Task: estimate the r2SCAN+rVV10 with HSE06 band edges result for TaRu(101) (P4/mmm) on top of ThOS(001) (P4/nmm) (remark: this method failed a lab check: a barrier's change between two metals on one substrate).
Answer: n-type barrier height -0.339 eV and p-type barrier height 2.19 eV

Q: What does r2SCAN+rVV10 give for SrTl(110) (Pm-3m) on top of BaTiO3(010) (Amm2) (remark: this method failed a lab check: work of separation)?
A: The work of separation per unit area is 1.72 J/m².

Q: What does r2SCAN+rVV10 with HSE06 band edges give for a Mo0.5W0.5Te2/SiH van der Waals heterostructure (remark: this method failed a lab check: barrier for holes)?
A: The barrier height for holes going from SiH to Mo0.5W0.5Te2 is -0.652 eV.

Q: What does r2SCAN+rVV10 with HSE06 band edges give for VB2(10-11) (P6/mmm) on top of TlInS2(0001) (P63/mmc) (remark: this method failed a lab check: a barrier's change between two metals on one substrate)?
A: The n-type barrier height is -0.115 eV and the p-type barrier height is 0.898 eV.

Task: estimate the r²SCAN result for Fe8Co2Ga (C2/m, #12).
Answer: shear elastic modulus 88 GPa and Young's modulus of elasticity 225 GPa

Task: estimate the r2SCAN+rVV10 with HSE06 band edges result for Cu2S(101) (P43212) deposited on Ba3As2O8(01-12) (R-3m).
Answer: barrier height for holes going from Cu2S to Ba3As2O8 3.16 eV and barrier height for electrons going from Ba3As2O8 to Cu2S -1.79 eV

Task: estimate the r2SCAN+rVV10 result for Fm-3m Cu(111) on P63mc ZnS(0001)A.
Answer: shortest distance across the interface 2.16 Å and interface dipole potential -0.401 eV

Task: estimate the r²SCAN result for the interface between Fe3Os and a-HfO2 (remark: a learned potential made the glass).
Answer: metal work function after separation from the dielectric 4.23 eV and rigid work of separation 2.31 J/m²

Q: What does r2SCAN+rVV10 give for GaSe monolayer supported on Cu(110)?
A: The unrelaxed W_sep is 0.716 J/m², the monolayer–substrate separation is 2.32 Å, the contact work function is 4.48 eV and the VL shift on addition of the two-dimensional layer is -0.463 eV.

Task: estimate the r²SCAN result for Li4Ta3NbO12 (R3, #146).
Answer: volumetric mass density 6.75 g/cm3, energy above the lowest-energy combination of other phases 1 meV/atom and cohesive energy per atom 6.44 eV atom⁻¹

Q: What does r2SCAN+rVV10 give for Fm-3m Al(110) on P4/nmm LaOF(101)?
A: The shortest distance across the interface is 1.79 Å and the interface dipole potential is 1.63 eV.

Task: estimate the r²SCAN result for MnPt on amorphous HfO2 (remark: a learned potential made the glass).
Answer: metal work function after separation from the dielectric 4.66 eV and rigid work of separation 2.13 J/m²

Q: What does r2SCAN+rVV10 with HSE06 band edges give for GeO2(100) (P42/mnm) deposited on TiO2(110) (P42/mnm), coincidence cell 3?
A: The barrier height for holes going from GeO2 to TiO2 is -0.686 eV and the barrier height for electrons going from TiO2 to GeO2 is -0.311 eV.

Task: estimate the r2SCAN+rVV10 with HSE06 band edges result for ZrMo2(100) (Fd-3m) on top of Cu3VSe4(100) (P-43m) (remark: this method failed a lab check: a barrier's change between two metals on one substrate).
Answer: n-type barrier height 0.579 eV and p-type barrier height 1.12 eV

Task: estimate the r2SCAN+rVV10 with HSE06 band edges result for Fm-3m Ag(111) on R-3m RbSmO2(10-14) (remark: this method failed a lab check: a barrier's change between two metals on one substrate; 4f levels left out).
Answer: n-type barrier height 2.46 eV and p-type barrier height 2.43 eV

Q: What does r2SCAN+rVV10 with HSE06 band edges give for P63/mmc WB2(0001) on I4/mcm TlInSe2(100) (remark: this method failed a lab check: a barrier's change between two metals on one substrate)?
A: The n-type barrier height is 0.130 eV and the p-type barrier height is 0.819 eV.